Calculated properties

## monoclinic Ni₂GeSi (010) (P2₁/m, No. 11), thickness t = 8.4 Å
PBEsol results
surface energy per unit area: 1.90 J m⁻²